First-principles data

formula; symmetry; system; theory; remark; result
orthorhombic MnNi5; No. 65; +1.12% shear deformation between [100] and [010]; HISS; -; calculated band gap 0.00 eV
NbCo4Ag; F-43m; -; PBEsol; without LO-TO splitting; highest zone-center phonon 385 cm-1
tetragonal CdMgPb2Sb4; No. 82; -; SevenNet-l3i5 (machine-learned potential); -; formation energy -0.03 eV/atom
tetragonal AuSbSr2; No. 123; -; HSE06; -; "density of states within about 0.2 eV of the Fermi level 0.196 states/eV per atom; mean Fermi velocity 9.973 10⁵ m/s"
tetragonal AlCd2NaS4; No. 121; -; r2SCAN; -; formation energy -1.13 eV/atom
rhombohedral C2Ge5Sn; No. 160; (0001)-plane biaxial strain: +1.5%, cell clamped out of plane; PBEsol; without LO-TO splitting; highest zone-center phonon 874 cm-1
InAl4PSb4; I-4; -; optB86b-vdW; -; formation energy -0.21 eV/atom
tetragonal Ba2KOSb; No. 123; -; mTASK; -; calculated smallest direct gap 1.631 eV
tetragonal CrHf2In; No. 123; -; r2SCAN; without LO-TO splitting; highest zone-center phonon 217 cm-1
Ra3Sr3S2O4; P-1; -; r2SCAN; -; electron effective mass 0.56 m_e
monoclinic BrClH2O2Rb4; No. 6; -; HSE06; -; formation energy -1.59 eV/atom
cubic FePbRuZr; No. 216; -; PBEsol; without LO-TO splitting; highest zone-center phonon 208 cm-1